crystal & case & method & remark & E$_{c}$,int from the path's maximum slope, forward direction [MV/cm] & E$_{c}$,int from the path's maximum slope, backward direction [MV/cm] \\
\hline
wurtzite ZnO with 4.17% Li and 4.17% Y on the cation sublattice & σ = 0, Zn$_{44}$Li$_{2}$Y$_{2}$O$_{48}$ SQS (one configuration), homogeneous P reversal, wurtzite → h-BN-like → inverted wurtzite & DFT-PBEsol & the same calculation in r2SCAN+rVV10 missed its lab check; real films switch at far lower fields & 15.4 & 15.6 \\
Sr-substituted polar orthorhombic Hf$_{0.5}$Zr$_{0.5}$O$_{2}$ with Sr on 3.12% of cation sites and 1.56% of the O sites vacant to compensate it & biaxially strained (+1%) (001) film, single Zr$_{16}$Hf$_{15}$SrO$_{63}$ SQS, coherent polarization reversal, O-crossing path through Pbcm (cation planes traversed) & DFT (LDA) & the same calculation in r2SCAN+rVV10 missed its lab check; real films switch at far lower fields & 16.9 & 16.9 \\
polar orthorhombic (Pca21) HfO2 with Al on 6.25% of the cation sites and V on 6.25% of the cation sites & stress-free, one quasi-random Hf28Al2V2O64 cell, uniform polarization reversal with the polar and spacer layers swapping roles & DFT-PBEsol & the same calculation in r2SCAN+rVV10 missed its lab check; real films switch at far lower fields & 6.9 & 7.4 \\
polar orthorhombic Hf$_{0.5}$Zr$_{0.5}$O$_{2}$ (space group Pca2_1) with 3.12% of the cations replaced by Ge and 3.12% by Ti & unstressed, a single quasi-random Hf$_{15}$Zr$_{15}$GeTiO$_{64}$ supercell, uniform P reversal in which polar and spacer layers trade places & DFT-r2SCAN & the same calculation in r2SCAN+rVV10 missed its lab check; another path to the same state is lower; real films switch at far lower fields & 8.8 & 8.9 \\
wurtzite AlN with 16.7% Mg and 16.7% Ti on the cation sublattice & (0001) film, +2% biaxial strain, Al$_{32}$Mg$_{8}$Ti$_{8}$N$_{48}$ SQS cell, homogeneous polarization switching via the h-BN-like structure & DFT-r2SCAN & the same calculation in r2SCAN+rVV10 missed its lab check; real films switch at far lower fields & 15.5 & 15.0 \\
polar orthorhombic (Pca21) Hf0.5Zr0.5O2 with Al on 6.25% of the cation sites, Ti on 3.12% of the cation sites and compensating vacancies on 1.56% of the O sites & stress-free, one quasi-random Zr15Hf14Al2TiO63 cell, uniform polarization reversal with oxygen crossing the cation planes, through Pbcm & DFT-PBEsol & the same calculation in r2SCAN+rVV10 missed its lab check; real films switch at far lower fields & 16.5 & 14.9 \\
polar orthorhombic (Pca21) HfO2 with La on 6.25% of the cation sites and compensating vacancies on 1.56% of the O sites & (111) film at -3% biaxial strain, one quasi-random Hf30La2O63 cell, uniform polarization reversal with oxygen crossing the cation planes, through Pbcm & DFT-PBEsol & the same calculation in r2SCAN+rVV10 missed its lab check; real films switch at far lower fields & 14.3 & 16.1 \\